At the MS-B86bl level, a (110) slab of intermetallic LaYPt₂ in Amm2 (10.2 Å thin film) shows a density of states N(E) averaged over approximately EF ± 0.2 eV of 0.791 states/eV per atom.

At the r²SCAN level, a (110) slab of intermetallic Sc₄WRu₅ in P4/mmm (6.6 Å thin film) (remark: doubtful) shows a density of states N(E) averaged over approximately EF ± 0.2 eV of 0.873 states/eV per atom.

According to optB86b-vdW, the (110) surface of Ti3Fe2Pd in P4/mmm (10.1 Å film) has a density of states N(E) averaged over approximately EF ± 0.2 eV of 0.804 states/eV per atom.

According to MS-B86bl, intermetallic Zr₃Au in P4/mmm has a density of states N(E) averaged over approximately EF ± 0.2 eV of 0.766 states/eV per atom.

According to HSE06, the (010) surface of CrIrNi in P21/m (6.2 Å film) has a density of states N(E) averaged over approximately EF ± 0.2 eV of 0.591 states/eV per atom.

According to HSE06, a (001) film of MgPd2As (about 8 Å thick (on the ordered crystal's own axes), with Zn for the outermost Mg) has a density of states N(E) averaged over approximately EF ± 0.2 eV of 0.360 states/eV per atom.

At the vdW-DF3-opt2 level, a (100) slab of intermetallic AuZn₅ in P2₁/m (7.7 Å thin film) shows a density of states N(E) averaged over approximately EF ± 0.2 eV of 0.363 states/eV per atom.

At the rVV10 level, a 2D sheet of vanadium selenide (VSe₂) in Cmce (4-layer stack) shows a density of states N(E) averaged over approximately EF ± 0.2 eV of 0.306 states/eV per atom, a spin polarization ratio near the Fermi energy of -60.33 % and a largest local magnetic moment (spin contribution) of 0.960 μ_B.

At the PBEsol level, a (001) slab of cobalt chromium selenide (CoCr₂Se₄) in C2/m (5.4 Å thin film) shows a density of states N(E) averaged over approximately EF ± 0.2 eV of 0.899 states/eV per atom.

According to r²SCAN+D3(BJ)-ATM, the (100) surface of TiSiSb in P4/nmm (5.4 Å film) has a density of states N(E) averaged over approximately EF ± 0.2 eV of 0.708 states/eV per atom.

At the HSE06 level, intermetallic SrHfIr₂Al in I4̄m2 shows a density of states N(E) averaged over approximately EF ± 0.2 eV of 0.409 states/eV per atom.

At the r²SCAN level, a (010) slab of intermetallic TiMo₈ in C2/m (4.4 Å thin film) shows a density of states N(E) averaged over approximately EF ± 0.2 eV of 1.010 states/eV per atom.

At the WC level, intermetallic MoPt₂Ag in P4/mmm shows a density of states N(E) averaged over approximately EF ± 0.2 eV of 0.565 states/eV per atom and an average Fermi velocity of 5.388 10⁵ m/s.

According to r²SCAN, a (110) slab of intermetallic Co₂Pt in I4/mmm (7.4 Å thin film) has a density of states N(E) averaged over approximately EF ± 0.2 eV of 0.887 states/eV per atom, a spin polarization ratio near the Fermi energy of -60.15 % and a largest local magnetic moment (spin contribution) of 2.161 μ_B.

At the PBEsol level, a (101) slab of titanium aluminum antimonide (Ti₅AlSb₂) in I4/mcm (4.6 Å thin film) shows a density of states N(E) averaged over approximately EF ± 0.2 eV of 1.453 states/eV per atom.

At the MS1 level, HfNbCN in P3m1 shows a density of states N(E) averaged over approximately EF ± 0.2 eV of 0.287 states/eV per atom.